First-principles data

PBEsol run on BaCo2Ga5 (space group Immm) finished: density of states within about 0.2 eV of the Fermi energy = 0.576 states/eV per atom, shear modulus (VRH average) = 42.69 GPa, isotropic Young's modulus in the Voigt–Reuss–Hill (VRH) scheme = 105.0 GPa, ν (Hill average) = 0.229, aggregate compressional wave velocity VP = 4.167 km/s, shear sound speed (polycrystalline) = 2.470 km/s
SOGGA run on YNi2Cu (space group R-3m), (11-20) surface, 4.0 Å film finished: E_vac − EF = 4.25 eV
MEAM (force field) run on CaMg3 (space group P63/mmc), (10-10) surface, 11.7 Å film finished: surface energy σ = 0.55 J m⁻²
HSEsol run on (010)-oriented TiW3 surface (space group Immm), 4.4 Å thick film (remark: doubtful: it includes the strain energy of another functional's geometry) finished: surface energy σ = 3.37 J m⁻²
PBEsol run on (100)-oriented U2Co2Sn surface (space group P4/mbm), 7.2 Å thick film finished: net magnetization = 0.59 μB/atom
r2SCAN+D3(BJ)-ATM run on ordered ZnS0.75Te0.25 (space group Cm), v_Te[0] (site 1 of 2), supercell of 32 atoms finished: calculated maximum bandgap in the neighbourhood of the Fermi energy = 1.512 eV, calculated gap between the highest occupied and lowest unoccupied levels = 1.512 eV
LDA run on NbSe2I2 (space group C2/m) (remark: doubtful: it includes the strain energy of another functional's geometry) finished: formation energy = -0.79 eV per atom
r2SCAN+SOC run on Rb2RuCl4Br2 (space group I4/mmm), (100) surface, 3.6 Å film (remark: doubtful: the reference from which the result counts may be unsound) finished: surface energy σ = 0.13 J m⁻²
HSE12 run on Sr4As2Te (space group Fd-3m), Ba substituting for Sr, 12.5% Ba finished: calculated maximum bandgap in the neighbourhood of the Fermi energy = 2.064 eV, calculated gap between the highest occupied and lowest unoccupied levels = 2.064 eV
rev-vdW-DF2 run on AlGa3TeSeS2 (space group Cm) finished: hole effective mass mh* harmonically averaged over directions = 0.454 m_0, median energy of optical excitations = 4.456 eV, ΔH_mix relative to Ga4TeSeS2 (Cm) and Al4TeSeS2 (Cm) = -26.14 meV per atom
PBEsol+SOC run on (100)-oriented TbAgTe2 surface (space group P-421m), 3.5 Å thick film (remark: not the ground state) finished: E_vac − EF = 4.95 eV
PBEsol run on SrMnNiAs2 (space group I-4m2), Co_Mn, substitution level 1/5 finished: substitution energy = -0.02 eV
r²SCAN run on rock-salt TaC (space group Fm-3m) finished: density of states within about 0.4 eV of the Fermi energy = 0.297 states/eV per atom
HISS+SOC run on (010)-oriented Ga2AlAs3 surface (space group Cc), 6.9 Å thick film finished: calculated bandgap energy = 2.23 eV
PBEsol run on hexagonal MgB2, Co_Mg, substitution level 1/8 finished: density of states within about 0.4 eV of the Fermi energy = 0.236 states/eV per atom
MS1 run on Sc3Pd2 (space group P4/mbm) finished: density of states within about 0.2 eV of the Fermi energy = 0.859 states/eV per atom